With HSE06, we obtain for a neutral vacant iridium site (next to 10 Ir and 2 Si) in Ir$_7$Si (#225) (32-atom cell) (remark: doubtful: the k-mesh, or the interpolation on it, may be too coarse) an electronic density of states near the Fermi level (within about 0.4 eV) of 0.509 states/eV per atom.
With HSE06, we obtain for C$_3$GeSi (#8) an electronic density of states near the Fermi level (within about 0.4 eV) of 0.061 states/eV per atom.
Calculations on cadmium on the iridium site (next to 3 Ir and 7 Si) in Ir$_4$Si$_5$ (#11) (1 in 16) with r2SCAN+SOC yield an electronic density of states near the Fermi level (within about 0.4 eV) of 0.159 states/eV per atom.
Calculations on Li substituting for Co in Co2FeAl (Fm-3m) (25% Li) with HSE06 yield an electronic density of states near the Fermi level (within about 0.4 eV) of 0.272 states/eV per atom, a spin polarization near the Fermi level of -13.33 %, a net spin magnetization integrated over the cell of 10.19 Bohr magnetons and a maximum atom-resolved spin moment of 3.158 Bohr magnetons.
Calculations on a neutral vacant manganese site in CoIr$_2$Mn (#123) (32-atom cell) with r2SCAN+rVV10 yield an electronic density of states near the Fermi level (within about 0.4 eV) of 1.059 states/eV per atom, a spin polarization near the Fermi level of 11.36 %, a net spin magnetization integrated over the cell of 36.91 Bohr magnetons and a maximum atom-resolved spin moment of 3.433 Bohr magnetons.
With PBEsol, we obtain for zinc on the cobalt site in D019 Co$_3$W (#194) (1 in 18) an electronic density of states near the Fermi level (within about 0.4 eV) of 0.824 states/eV per atom, a spin polarization near the Fermi level of -2.39 %, a net spin magnetization integrated over the cell of 2.056 Bohr magnetons and a maximum atom-resolved spin moment of 0.300 Bohr magnetons.
With TM, we obtain for tungsten on the iridium site in L12 Ir$_3$Ti (#221) (16.7% W) an electronic density of states near the Fermi level (within about 0.4 eV) of 0.817 states/eV per atom.
With r2SCAN, we obtain for AgMo$_7$ (#123) an electronic density of states near the Fermi level (within about 0.4 eV) of 0.789 states/eV per atom.
Calculations on CoGaGeRu (#216) with r2SCAN yield an electronic density of states near the Fermi level (within about 0.4 eV) of 0.460 states/eV per atom.
With r2SCAN, we obtain for WReS4 (tungsten rhenium sulfide) (#59) an electronic density of states near the Fermi level (within about 0.4 eV) of 0.388 states/eV per atom.
Calculations on a neutral Ag vacancy (4-fold site) in Sr2Ag3Zn4Sn (P-4m2) (30-atom cell) with r2SCAN yield an electronic density of states near the Fermi level (within about 0.4 eV) of 0.423 states/eV per atom.
Calculations on a neutral lanthanum-on-magnesium antisite defect in CuGaLaMg (#216) (32-atom cell) with optPBE-vdW yield an electronic density of states near the Fermi level (within about 0.4 eV) of 0.502 states/eV per atom.
With PBEsol, we obtain for AgBaGaMg (#160) an electronic density of states near the Fermi level (within about 0.4 eV) of 0.632 states/eV per atom.
Calculations on Bi$_2$CuY$_6$ (#157) with r2SCAN (remark: doubtful: two programs disagree under PBEsol) yield an electronic density of states near the Fermi level (within about 0.4 eV) of 0.690 states/eV per atom.
With PBEsol, we obtain for a neutral niobium-on-iron antisite defect (site 1 of 4) in Fe$_8$NbY$_3$ (#8) (36-atom cell) an electronic density of states near the Fermi level (within about 0.4 eV) of 0.938 states/eV per atom, a spin polarization near the Fermi level of -12.30 %, a net spin magnetization integrated over the cell of 32.62 Bohr magnetons and a maximum atom-resolved spin moment of 1.871 Bohr magnetons.
Calculations on V5Ru (Cmmm) with PBEsol yield an electronic density of states near the Fermi level (within about 0.4 eV) of 1.034 states/eV per atom.